Calculated properties

We ran HSE06 + Boltzmann transport with a constant mean free path on NbRh (No. 10) (r2SCAN structure, axes b < a < c) (remark: the same calculation in r2SCAN missed its lab check; the lattice has imaginary phonons at 295 K in one or more functionals) and found that its ordinary weak-field Hall coefficient at 295 K (negative if electron-like) (averaged over directions) is 0.531 ×10⁻¹⁰ m³/C.

We ran r2SCAN on r2SCAN+rVV10 geometries on a surface Zn atom (bonded to 3 O, and to O of the adsorbate; 0.9 Å below the adsorbate-free surface's top heavy atom) beside the adsorbed product of the step O-AlMeCl* + H2O → O-AlCl(OH)* + CH4 (earlier: AlMe2Cl monomer binds at O-H and loses Me as CH4) on a-InGaZnO4 (6.9 OH/nm²) (coverage 0.86 per nm²) (remark: one small patch, and a learned potential made the glass; the surface is metastable, as it has a lower form; the product may have lower forms) and found that its Bader charge of Zn (ground state) is 1.30 e and its Bader charge of Zn (with the core hole, counting its charge) is 1.90 e.

We ran r2SCAN on an In atom (bonded to 5 O at 2.03 to 2.26 Å) in amorphous In-Zn oxide (In:Zn = 1:3) (defect-free, quenched sample 3) (remark: such values missed their lab check, which had only other elements; a learned potential made the glass) and found that its quadrupole coupling C_Q of ¹¹⁵In is -287 MHz and its field-gradient asymmetry η is 0.62.

We ran r2SCAN+rVV10 on HBr on hydroxylated monoclinic HfO2(001) with 7.6 bridging OH per nm² (coverage 0.95 per nm², intact) (remark: at best metastable, as a reacted form is lower in r2SCAN+rVV10) and found that its net Bader charge on the adsorbate is -0.02 e and its vacuum level shift on adsorption is 0.30 eV.

When the reaction O-H* + O-GaMe2* → (O)2GaMe* + CH4 (later ligand exchange; following O-H* + GaMe3 → O-GaMe2* + CH4; the grafted Ga is bonded to one O and one OH of the surface) on OH-covered wurtzite ZnO(0001) with 5.6 bridging OH groups per nm² (1.08 nm² cell) is calculated with ωB97M-V//r2SCAN+rVV10 (remark: not checked against measurements; may be largely strain; the polar slab has an unscreened field), the reaction energy (to the separated products) is 0.45 eV, the reaction energy (to the adsorbed products, before desorption) is 0.12 eV and the desorption energy of the gaseous product is 0.33 eV.

When the loss of one H atom from adsorbed SiHF2 to the Ir(111) surface, leaving SiF2* and H* is calculated with harmonic transition-state theory on optB88-vdW//rev-vdW-DF2 (remark: the same calculation in rev-vdW-DF2 missed its lab check on barriers; the saddle is mainly another motion than the bond's breaking), the log10 of the forward rate constant in s⁻¹ (200 °C) is 11.5, the log10 of the forward rate constant in s⁻¹ (300 °C) is 11.6, the log10 of the forward rate constant in s⁻¹ (400 °C) is 11.7 and the log10 of the backward rate constant in s⁻¹ (300 °C, per site at unit coverages) is 3.7.

We ran harmonic transition-state theory on RPBE//rev-vdW-DF2 on SiCl2I* dissociation to SiClI* + Cl* on Si-terminated RhSi(011), a MnP-type structure indexed with b < a < c (remark: the saddle has no imaginary mode on a rigid slab) and found that its log10 of the forward rate constant in s⁻¹ (200 °C) is 11.8, its log10 of the forward rate constant in s⁻¹ (300 °C) is 11.9, its log10 of the forward rate constant in s⁻¹ (400 °C) is 12.0 and its log10 of the backward rate constant in s⁻¹ (300 °C, per site at unit coverages) is 5.2.

When the reaction of Si(OH)2(CH3)(OSiH3) with HCl in water to give SiCl(OH)2(CH3) and SiH3(OH) (undissociated molecules at 1 mol/L in pure water, no explicit solvent) is calculated with PBE0-D3(BJ)/SMD//B3LYP-D4 (remark: checked against only a few measurements), the Gibbs energy of reaction at 25 °C is 3.0 kJ/mol.

We ran r2SCAN+rVV10 on monoclinic (P21/c) HfO2 with Pb on 3.12% of the cation sites and compensating vacancies on 1.56% of the O sites (stress-free, one quasi-random Hf31PbO63 cell) and found that its density is 10.204 g/cm³ and its effective polar phonon frequency is 338 cm-1.

We ran r2SCAN-D4//ωB97X-D3(BJ) on dissociative ionization of gaseous RuHCl3 into RuHCl2 + Cl⁺ + 2 e⁻ by electron impact (remark: not checked against measurements; a ground state's spin is unsure) and found that its thermochemical threshold energy at 0 K is 15.68 eV.

When a C atom (in CHO2, which has no bond to the surface; bonded to H and 2 O) of reacted HCOOH (split into CHO2 (with no bond to the surface) and H (on N)) on AlN(0001) with three NH2 and one NH3 per four outermost Al atoms, one on each (coverage 1.00 per nm²) is calculated with PBEsol ΔSCF on r2SCAN+rVV10 geometries (remark: not checked against measurements; the slab has an unscreened polarization field; other products may be lower), the core-level C 1s binding-energy shift (relative to C bonded to H and 2 O in gaseous HCOOH) is -4.04 eV.

When h-BN-like GaN with 18.8% Ti and 6.25% compensating vacancies on the cation sublattice, constrained to be planar (stress-free, one quasi-random Ga36Ti9N48 cell) is calculated with LDA (remark: not checked against measurements), the energy relative to the wurtzite phase is 260.6 meV per formula unit.

We ran r2SCAN on Ni2B (No. 140) (remark: not checked against measurements) and found that its product ρλ of resistivity and mean free path (constant mean free path, along a) is 9.21 ×10⁻¹⁶ Ω m², its product ρλ of resistivity and mean free path (constant mean free path, along c) is 5.85 ×10⁻¹⁶ Ω m² and its product ρλ of resistivity and mean free path (constant mean free path, averaged over directions) is 7.73 ×10⁻¹⁶ Ω m².

When crystalline InGaZnO4 (R3m) at a substitutional Sn doping level of 1.4×10²¹/cm³ (In-site fraction 11.1%) (crystal with Ga and Zn in separate layers, periodic array of neutral dopants, at the undoped r2SCAN lattice, no spin-orbit coupling) is calculated with LAK on r2SCAN geometries (remark: not checked against measurements), the shift of the valence band edge on doping (aligned at the host's cores) is 0.014 eV, the spectral weight kept by the valence band edge is 99 %, the share of the valence band edge on Sn is 0.0 %, the shift of the conduction band edge on doping (aligned at the host's cores) is -0.116 eV, the spectral weight kept by the conduction band edge is 98 % and the share of the conduction band edge on Sn is 4.2 %.

We ran ωB97M-V//ωB97X-D3(BJ) on gaseous Mo(NH2)4 (name: tetraamidomolybdenum) (remark: not checked against measurements) and found that its vertical ionization energy is 6.10 eV and its adiabatic ionization energy is 5.96 eV.

When the reaction O-SiMe2(NMe2)* + H2O → O-SiMe(NMe2)(OH)* + CH4 (co-reactant's ligand exchange; following O-H* + SiMe2(NMe2)2 → O-SiMe2(NMe2)* + HNMe2; the grafted Si is bonded to one O of the surface) on α-cristobalite SiO2(101) terminated by 4.9 non-geminal single silanol groups per nm² (1.63 nm² cell) is calculated with transition-state theory on ωB97M-V//r2SCAN+rVV10 (remark: r2SCAN+rVV10 missed its lab check on barriers; a higher saddle may lie on the way), the log10 of the rate constant of crossing the barrier in s⁻¹ (from the adsorbed state, 300 °C) is -8.1 and the log10 of the rate constant of crossing the barrier in s⁻¹ (from the adsorbed state, 400 °C) is -5.0.

When the electron-induced dipolar dissociation of gaseous CF3COF into F⁻ and CF2CFO⁺ (parent molecule: trifluoroacetyl fluoride) is calculated with ωB97M-V//ωB97X-D3(BJ) (remark: not checked against measurements), the thermochemical threshold energy at 0 K is 11.11 eV.

When the reaction Si-N + HCl → Si-Cl + H-N of one molecule with one Si-N bond in amorphous SiOCN with 11% H (modelled as Si40O40N18C10H14) (at one 1.72 Å bond picked as typical, with the attacked Si bonded to 2 O and 2 N, and the leaving N to 3 Si at angles of 122° and 127° to the bond) is calculated with rev-vdW-DF2 on r2SCAN+rVV10 geometries (remark: the same calculation in r2SCAN+rVV10 missed its lab check on reaction energies; the glass is a bond-switching model; the attacked bond doesn't fully break), the reaction energy (from the free gas and the empty glass, negative if favourable) is 1.19 eV.

When an O atom occupying a C lattice site adjacent to a C vacancy (O(C)–V(C)) in 3C-SiC (No. 216) (3C polytype, charge +1, spin 1/2, about Cs symmetry, nucleus: C with 4 Si at 1.86 to 1.91 Å, 1.88 Å from the atom with the most spin, mean of 2 alike) is calculated with HSE06, the principal ¹³C hyperfine value (smallest in size) is 9.33 MHz, the principal ¹³C hyperfine value (middle in size) is 9.61 MHz, the principal ¹³C hyperfine value (largest in size) is 16.0 MHz and the core-polarization part of the isotropic ¹³C hyperfine coupling is -1.80 MHz.

We ran r2SCAN on a Te atom occupying an O lattice site (Te(O)) in monoclinic ZrO2 (charge 0, on the O site with 3 Zr at 2.05 to 2.16 Å) and found that its Bader charge of Zr (mean over 2 atoms 2.6 Å from the defect's centre) is 2.46 e, its Bader charge of O (one atom 2.7 Å from the defect's centre) is -1.31 e, its Bader charge of Zr (one atom 2.8 Å from the defect's centre) is 2.54 e, its Bader charge of O (one atom 2.8 Å from the defect's centre) is -1.30 e, its Bader charge of O (mean over 3 atoms 2.9 Å from the defect's centre) is -1.36 e and its Bader charge of Zr (one atom 2.9 Å from the defect's centre) is 2.60 e.

We ran harmonic transition-state theory on r2SCAN+rVV10//rev-vdW-DF2 on the reaction HCN* → CN* + H* on Sc/Si-terminated ScSi(010) (axes c < a < b) (remark: the same calculation in rev-vdW-DF2 missed its lab check on barriers; the program warned about an electronic state) and found that its log10 of the forward rate constant in s⁻¹ (200 °C) is 8.5, its log10 of the forward rate constant in s⁻¹ (300 °C) is 9.3, its log10 of the forward rate constant in s⁻¹ (400 °C) is 9.9, its log10 of the backward rate constant in s⁻¹ (300 °C, per site at unit coverages) is 1.9 and its log10 of the reaction probability per collision from the gas (300 °C) is 0.0.

When gaseous CH4 is calculated with PBE0-D3(BJ), the C-H distance (centre to ligand) is 1.089 Å, the intrinsic atomic orbital charge on the central C is -0.76 e and the Bader charge on the central C is -0.01 e.

We ran B2GP-PLYP-D3(BJ)//ωB97X-D3(BJ) on the gas-phase dissociative electron attachment e⁻ + TaCl3(NEtMe) → TaCl3⁻ + NEtMe (remark: not checked against measurements; a ground state's spin is unsure) and found that its thermochemical threshold energy at 0 K is 2.75 eV.

We ran r2SCAN+rVV10//rev-vdW-DF2 on Br atom transfer from adsorbed SiBr3Cl to the Si-terminated C54-TiSi2(111) surface, leaving SiBr2Cl* (remark: not checked against measurements) and found that its reaction energy (each species adsorbed separately) is -0.89 eV.